Calculations on VNi7 (space group Fm-3m, cubic) with optB86b-vdW yield a net magnetic moment μ of 0.15 μB per atom.
Calculations on LiErNiSn (space group F-43m, cubic) with PET-OMat-S (machine-learned potential) yield a VRH shear modulus G of 57.74 GPa, a Young's modulus E in the Hill approximation of 141.1 GPa, an elastic constant C11 of 150.9 GPa, an elastic constant C12 of 51.14 GPa, an elastic constant C44 of 63.64 GPa and a ν_VRH of 0.222.
With r²SCAN, we obtain for Eu2CN2Cl2 (space group C2/m, monoclinic) (remark: doubtful) a harmonic mean of the directional hole effective masses of 5.852 m₀.
Calculations on Sn2SiSe3S (space group Cc) with r²SCAN (remark: doubtful) yield a conduction-band effective mass of 0.54 m₀.
Calculations on Mg3Y3Au2Cu (space group P-62m, hexagonal) (+1.2% biaxial strain parallel to (11-20)) with PET-OMat-S (machine-learned potential) yield a mean atomic volume of 22.6 Å³ per atom.
With r²SCAN, we obtain for TaCuTe5 (space group Cmcm, orthorhombic) (remark: doubtful: it includes the strain energy of another functional's geometry) an E_f of -0.22 eV atom⁻¹.
Calculations on ordered In0.2Al0.8P0.8Sb0.2 (space group R3m, rhombohedral) (+2% biaxial strain parallel to (0001)) with r²SCAN-L yield a harmonic mean of the directional hole effective masses of 0.308 m₀, an elastic strain energy of 8.756 meV atom⁻¹ and a direction-averaged in-plane stress σip (positive for tension) of 3.028 GPa.
Calculations on Hf2N2Se (space group P63/mmc, hexagonal) (-0.8% biaxial strain parallel to (0001)) with MS0 yield a harmonic mean of the directional hole effective masses of 0.397 m₀, an elastic strain energy of 2.495 meV atom⁻¹ and a direction-averaged in-plane stress σip (positive for tension) of -3.024 GPa.